DFT results

Li3Ba3Sm2ScO9 in C2221; r2SCAN+rVV10; E<sub>form</sub>: -3.06 eV per atom
potassium sodium magnesium hydride KNaMg<sub>2</sub>H<sub>6</sub> in R32; r2SCAN; modulus of rigidity: 30 GPa; Young's modulus (Y): 71 GPa